Simulation summary

When the (100) tetragonal rutile SnO2 surface (t_film = 7.2 Å) is calculated with LDA (remark: doubtful: it includes the strain energy of another functional's geometry), the E_surf is 1.53 J/m^2.
When the (100) CaMnSi surface in No. 129 (t_film = 3.9 Å) is calculated with LDA (remark: doubtful: it includes the strain energy of another functional's geometry), the E_surf is 1.52 J/m^2.
We ran PBEsol+D3(BJ) on the (111) Cu surface in No. 225 (t_film = 4.1 Å) (remark: doubtful: it includes the strain energy of another functional's geometry) and found that its E_surf is 2.47 J/m^2. Measurements on Cu (Fm-3m) find a mean surface energy of 1.78 J/m².
We ran GGA-PBEsol on the (100) Sc5InN6 surface in No. 12 (t_film = 9.6 Å) and found that its E_surf is 2.78 J/m^2.
We ran LDA on the (11-20) BeZnO2 surface in No. 156 (t_film = 4.5 Å) and found that its E_surf is 1.46 J/m^2.
When the (110) FePtNi2 surface in No. 47 (t_film = 6.4 Å) is calculated with PET-OMat-S (machine-learned potential), the E_surf is 1.81 J/m^2.
We ran vdW-DF on the (11-20) Sc2CuGeN4 surface in No. 187 (t_film = 5.1 Å) (remark: doubtful: it includes the strain energy of another functional's geometry) and found that its E_surf is 1.07 J/m^2.
When the (100) ordered Sn0.5Si0.5O2 surface in No. 82 (t_film = 10.5 Å) is calculated with r²SCAN, the E_surf is 0.70 J/m^2.
We ran r²SCAN on the (111) surface of fluorite-type CoSi2 in Fm-3m (12.4 Å film) and found that its E_surf is 1.68 J/m^2.
When the (11-20) surface of ZnSiN2 in P3m1 (4.6 Å film) is calculated with PET-OMat-S (machine-learned potential), the E_surf is 1.28 J/m^2.
When the (001) B20 NiSi surface (t_film = 8.9 Å) is calculated with GGA-PBEsol, the E_surf is 1.08 J/m^2.
We ran PET-OMat-S (machine-learned potential) on the (010) CoFe2 surface in No. 65 (t_film = 17.6 Å) and found that its E_surf is 2.37 J/m^2.
When the (010) Ta2O5 surface in No. 59 (t_film = 13.0 Å) is calculated with r²SCAN, the E_surf is 0.80 J/m^2.
We ran r2SCAN+D3(BJ)-ATM on the (010) In4GaAs2Sb3 surface in No. 8 (t_film = 6.7 Å) (remark: doubtful: it includes the strain energy of another functional's geometry) and found that its E_surf is 0.58 J/m^2.
When the (010) MnP-type CoAs surface (t_film = 3.5 Å) is calculated with MACE-MPA-0 (machine-learned potential), the E_surf is 0.81 J/m^2.
We ran optB88-vdW on the (110) bcc Fe surface (t_film = 16.0 Å) (remark: doubtful: it includes the strain energy of another functional's geometry) and found that its E_surf is 2.81 J/m^2. In the lab, Fe (δ, Im-3m) shows a mean surface energy of 2.22 J/m² (high temperature, printed temperature unit doubtful).
When the (11-20) In3Ga2P2As3 surface in No. 160 (t_film = 8.2 Å) is calculated with LDA (remark: doubtful: it includes the strain energy of another functional's geometry), the E_surf is 0.70 J/m^2.
We ran PET-OMat-S (machine-learned potential) on the (100) ordered Sn0.5Ge0.5 surface in No. 12 (t_film = 10.7 Å) and found that its E_surf is 0.35 J/m^2.
When the (110) surface of antifluorite Rb2Se in Fm-3m (5.7 Å film) is calculated with r²SCAN, the E_surf is 0.22 J/m^2.
When the (11-20) ScCu2N2Cl surface in No. 187 (t_film = 4.8 Å) is calculated with PET-MAD-S 1.6 (machine-learned potential), the E_surf is 0.82 J/m^2.
When the (100) CoNiSi4 surface in No. 129 (t_film = 5.6 Å) is calculated with MACE-MPA-0 (machine-learned potential), the E_surf is 1.41 J/m^2.
When the (11-20) LiInTe2 surface in No. 156 (t_film = 6.9 Å) is calculated with PET-OMat-S+D3(BJ) (machine-learned potential), the E_surf is 0.38 J/m^2.
When the (11-20) surface of Tl3AsSe3 in R3m (14.7 Å film) is calculated with GGA-PBEsol, the E_surf is 0.26 J/m^2.
When the (11-20) ordered In0.5Ga0.5Bi surface in No. 156 (t_film = 6.9 Å) is calculated with MACE-MPA-0 (machine-learned potential), the E_surf is 0.21 J/m^2.